Calculated properties

Formula & Case & Theory & Remark & Result \\
\hline
elementary step Al(C2H5)3Cl* + NiCl* → Al(C2H5)2Cl* + Ni(C2H5)Cl* on Al/Ni-terminated NiAl(110) & - & harmonic transition-state theory on r2SCAN+rVV10//rev-vdW-DF2 & the same calculation in rev-vdW-DF2 missed its lab check on barriers; only an estimate, as no saddle converged & 200 °C forward rate constant per site at unit coverages, log10(k/s⁻¹) 13.0; 300 °C forward rate constant per site at unit coverages, log10(k/s⁻¹) 13.1; 400 °C forward rate constant per site at unit coverages, log10(k/s⁻¹) 13.1; common logarithm of the rate constant of the back reaction in s⁻¹ per site, at 300 °C and unit coverages 2.6 \\
BBB* → B2* + B* on Rh(211) & - & harmonic transition-state theory on rev-vdW-DF2 & this method missed its lab check on barriers; the surface itself rearranges; the saddle has no imaginary mode on a rigid slab & log10 k_f(200 °C) in s⁻¹ 10.5; log10 k_f(300 °C) in s⁻¹ 10.9; log10 k_f(400 °C) in s⁻¹ 11.2 \\
reaction dmap* → CH3N(CH3)CHCH(CH3)O* + H* on Ni/Si-terminated NiSi(111) & dmap: 1-dimethylamino-2-propoxide & harmonic transition-state theory on RPBE//rev-vdW-DF2 & - & log10 k_f(200 °C) in s⁻¹ -2.2; log10 k_f(300 °C) in s⁻¹ 0.5; log10 k_f(400 °C) in s⁻¹ 2.3; common logarithm of the rate constant of the back reaction in s⁻¹ per site, at 300 °C and unit coverages -0.8 \\
the reaction Ru(cyclo[CCHCHCHCH])(Cp)* → Ru(Cp)* + cyclo[CCHCHCHCH]* on Ru(10-11) & - & harmonic transition-state theory on optB88-vdW//rev-vdW-DF2 & the same calculation in rev-vdW-DF2 missed its lab check on barriers & log10 k_f(200 °C) in s⁻¹ 6.5; log10 k_f(300 °C) in s⁻¹ 7.6; log10 k_f(400 °C) in s⁻¹ 8.4; common logarithm of the rate constant of the back reaction in s⁻¹ per site, at 300 °C and unit coverages 7.0 \\
the reaction Mo(N(CH3)2)* → Mo* + N(CH3)2* on Mo(321) & - & harmonic transition-state theory on rev-vdW-DF2 & this method missed its lab check on barriers & log10 k_f(200 °C) in s⁻¹ 9.1; log10 k_f(300 °C) in s⁻¹ 9.7; log10 k_f(400 °C) in s⁻¹ 10.2; common logarithm of the rate constant of the back reaction in s⁻¹ per site, at 300 °C and unit coverages 6.5 \\
BBB* → B2* + B* on Ir(211) & - & harmonic transition-state theory on RPBE//rev-vdW-DF2 & the saddle has no imaginary mode on a rigid slab; the surface itself rearranges; the barrier may be too low, as DFT didn't follow the whole path & log10 k_f(200 °C) in s⁻¹ 11.9; log10 k_f(300 °C) in s⁻¹ 12.0; log10 k_f(400 °C) in s⁻¹ 12.1; common logarithm of the rate constant of the back reaction in s⁻¹ per site, at 300 °C and unit coverages 4.5 \\
reaction Ti(CH3NCH2)(N(CH3)2)2(Cp)* → Ti(N(CH3)2)2(Cp)* + CH3NCH2* on Si-terminated C49-TiSi2(021) (axes a < c < b) & - & harmonic transition-state theory on optB88-vdW//rev-vdW-DF2 & the same calculation in rev-vdW-DF2 missed its lab check on barriers & log10 k_f(200 °C) in s⁻¹ 1.2; log10 k_f(300 °C) in s⁻¹ 3.2; log10 k_f(400 °C) in s⁻¹ 4.5; common logarithm of the rate constant of the back reaction in s⁻¹ per site, at 300 °C and unit coverages -2.5 \\
the reaction SiClF3* → SiClF2* + F* on Si-terminated MnP-type RhSi(011) (axes b < a < c) & - & harmonic transition-state theory on optB88-vdW//rev-vdW-DF2 & the same calculation in rev-vdW-DF2 missed its lab check on barriers & log10 k_f(200 °C) in s⁻¹ 4.2; log10 k_f(300 °C) in s⁻¹ 5.6; log10 k_f(400 °C) in s⁻¹ 6.5; common logarithm of the rate constant of the back reaction in s⁻¹ per site, at 300 °C and unit coverages -3.3; log10 of the reaction probability per incident gas molecule at 300 °C -6.9 \\
SiH3SiH2* → SiH3* + SiH2* on hex. MoSi2(10-11) (Si-term.) & - & harmonic transition-state theory on r2SCAN+rVV10//rev-vdW-DF2 & the same calculation in rev-vdW-DF2 missed its lab check on barriers; a bond is so stretched that an adsorbate may be little more than its pieces; further bonds break past the saddle & log10 k_f(200 °C) in s⁻¹ 9.9; log10 k_f(300 °C) in s⁻¹ 10.6; log10 k_f(400 °C) in s⁻¹ 11.2 \\
BCl3* → BCl2* + Cl* on Ni(111) & - & harmonic transition-state theory on r2SCAN+rVV10//rev-vdW-DF2 & the same calculation in rev-vdW-DF2 missed its lab check on barriers & log10 k_f(200 °C) in s⁻¹ 12.1; log10 k_f(300 °C) in s⁻¹ 12.2; log10 k_f(400 °C) in s⁻¹ 12.3; common logarithm of the rate constant of the back reaction in s⁻¹ per site, at 300 °C and unit coverages 4.9; log10 of the reaction probability per incident gas molecule at 300 °C 0.0 \\
CH3NH* → CH2NH* + H* on W(110) & - & harmonic transition-state theory on optB88-vdW//rev-vdW-DF2 & the same calculation in rev-vdW-DF2 missed its lab check on barriers & log10 k_f(200 °C) in s⁻¹ 6.3; log10 k_f(300 °C) in s⁻¹ 7.4; log10 k_f(400 °C) in s⁻¹ 8.2; common logarithm of the rate constant of the back reaction in s⁻¹ per site, at 300 °C and unit coverages 1.8 \\
reaction TiBr2* + H* → TiBr* + HBr* on Al-terminated γ-TiAl(110) & - & harmonic transition-state theory on rev-vdW-DF2 & this method missed its lab check on barriers & 200 °C forward rate constant per site at unit coverages, log10(k/s⁻¹) -12.4; 300 °C forward rate constant per site at unit coverages, log10(k/s⁻¹) -7.9; 400 °C forward rate constant per site at unit coverages, log10(k/s⁻¹) -4.7; common logarithm of the rate constant of the back reaction in s⁻¹ per site, at 300 °C and unit coverages 12.1 \\
NbF5* + SiI3* → NbF4* + SiFI3* on NbSi2(10-12) (Si termination) & - & harmonic transition-state theory on RPBE//rev-vdW-DF2 & further bonds break past the saddle & 200 °C forward rate constant per site at unit coverages, log10(k/s⁻¹) 3.0; 300 °C forward rate constant per site at unit coverages, log10(k/s⁻¹) 4.5; 400 °C forward rate constant per site at unit coverages, log10(k/s⁻¹) 5.6; common logarithm of the rate constant of the back reaction in s⁻¹ per site, at 300 °C and unit coverages 0.1 \\
the reaction CH3NC(CH3)NCH2* + O* → CH3NC(CH3)NCH* + OH* on Co(0001) & - & harmonic transition-state theory on optB88-vdW//rev-vdW-DF2 & the same calculation in rev-vdW-DF2 missed its lab check on barriers & 200 °C forward rate constant per site at unit coverages, log10(k/s⁻¹) 3.0; 300 °C forward rate constant per site at unit coverages, log10(k/s⁻¹) 4.8; 400 °C forward rate constant per site at unit coverages, log10(k/s⁻¹) 6.0; common logarithm of the rate constant of the back reaction in s⁻¹ per site, at 300 °C and unit coverages 5.6 \\
the reaction CH2CNH* → CH2CN* + H* on Si-terminated NiSi2(111) & - & harmonic transition-state theory on rev-vdW-DF2 & this method missed its lab check on barriers & log10 k_f(200 °C) in s⁻¹ -1.3; log10 k_f(300 °C) in s⁻¹ 1.4; log10 k_f(400 °C) in s⁻¹ 3.3; common logarithm of the rate constant of the back reaction in s⁻¹ per site, at 300 °C and unit coverages 3.0; log10 of the reaction probability per incident gas molecule at 300 °C -0.4 \\
decomposition of chemisorbed or physisorbed CH3CCHCCH3 to surface-bound CH3CCHCCH2 and H on Al/Sc-terminated Al3Sc(111) & - & harmonic transition-state theory on r2SCAN+rVV10//rev-vdW-DF2 & the same calculation in rev-vdW-DF2 missed its lab check on barriers & log10 k_f(200 °C) in s⁻¹ 3.3; log10 k_f(300 °C) in s⁻¹ 4.9; log10 k_f(400 °C) in s⁻¹ 6.1; common logarithm of the rate constant of the back reaction in s⁻¹ per site, at 300 °C and unit coverages 8.1 \\
decomposition of surface-bound Mo(PF3)3 to surface-bound Mo(PF3)2 and PF3 on silicon-terminated Mo3Si(110) & - & harmonic transition-state theory on rev-vdW-DF2 & this method missed its lab check on barriers & log10 k_f(200 °C) in s⁻¹ 0.7; log10 k_f(300 °C) in s⁻¹ 3.1; log10 k_f(400 °C) in s⁻¹ 4.7; common logarithm of the rate constant of the back reaction in s⁻¹ per site, at 300 °C and unit coverages 3.5 \\
ligand-to-surface H transfer converting Ru(CH3CH(CH2)CH3)F4* to Ru(CH3C(CH2)CH3)F4* + H* on RuAl(100) (Al-terminated) & - & harmonic transition-state theory on rev-vdW-DF2 & this method missed its lab check on barriers & log10 k_f(200 °C) in s⁻¹ -6.5; log10 k_f(300 °C) in s⁻¹ -3.1; log10 k_f(400 °C) in s⁻¹ -0.7; common logarithm of the rate constant of the back reaction in s⁻¹ per site, at 300 °C and unit coverages -6.3 \\
Al(C2H5)3_ad → Al(C2H5)2_ad + C2H5_ad on CuAl2(001) (θ phase, Al-terminated, 1.1 preadsorbed acac/nm²) & 1.83 nm² cell, acac: acetylacetonate & harmonic transition-state theory on optB88-vdW//rev-vdW-DF2 & the same calculation in rev-vdW-DF2 missed its lab check on clean surfaces' barriers; the surface itself rearranges; it may split as it lands; may be too fast, as any rise to the separated fragments isn't counted & log10 k_f(200 °C) in s⁻¹ 10.0; log10 k_f(300 °C) in s⁻¹ 10.5; log10 k_f(400 °C) in s⁻¹ 10.9 \\
Mo(NH3)Cl* decomposition to Mo(NH3)* + Cl* over Mo/N-terminated β-Mo2N(001) & - & harmonic transition-state theory on RPBE//rev-vdW-DF2 & - & log10 k_f(200 °C) in s⁻¹ 10.2; log10 k_f(300 °C) in s⁻¹ 10.7; log10 k_f(400 °C) in s⁻¹ 11.0; common logarithm of the rate constant of the back reaction in s⁻¹ per site, at 300 °C and unit coverages 12.4 \\
CHNCH* dissociation into HCN* and CH* on the Al/Co-terminated CoAl(110) surface & - & harmonic transition-state theory on RPBE//rev-vdW-DF2 & - & log10 k_f(200 °C) in s⁻¹ 9.8; log10 k_f(300 °C) in s⁻¹ 10.5; log10 k_f(400 °C) in s⁻¹ 11.0; common logarithm of the rate constant of the back reaction in s⁻¹ per site, at 300 °C and unit coverages -2.2 \\
the reaction SiHN(CH3)2* → N(CH3)2* + SiH* on Si-terminated Mo5Si3(110) & - & harmonic transition-state theory on optB88-vdW//rev-vdW-DF2 & the same calculation in rev-vdW-DF2 missed its lab check on barriers & log10 k_f(200 °C) in s⁻¹ 1.8; log10 k_f(300 °C) in s⁻¹ 3.6; log10 k_f(400 °C) in s⁻¹ 4.9; common logarithm of the rate constant of the back reaction in s⁻¹ per site, at 300 °C and unit coverages 1.6 \\
decomposition of chemisorbed or physisorbed SiClI2 to surface-bound SiI2 and Cl on Co/Si-terminated CoSi2(110) & - & harmonic transition-state theory on optB88-vdW//rev-vdW-DF2 & the same calculation in rev-vdW-DF2 missed its lab check on barriers & log10 k_f(200 °C) in s⁻¹ 8.5; log10 k_f(300 °C) in s⁻¹ 9.2; log10 k_f(400 °C) in s⁻¹ 9.7 \\
SiH2Cl2* → SiHCl2* + H* on Cu(111) & - & harmonic transition-state theory on r2SCAN+rVV10//rev-vdW-DF2 & the same calculation in rev-vdW-DF2 missed its lab check on barriers & log10 k_f(200 °C) in s⁻¹ 13.0; log10 k_f(300 °C) in s⁻¹ 13.1; log10 k_f(400 °C) in s⁻¹ 13.1; common logarithm of the rate constant of the back reaction in s⁻¹ per site, at 300 °C and unit coverages 9.2; log10 of the reaction probability per incident gas molecule at 300 °C 0.0 \\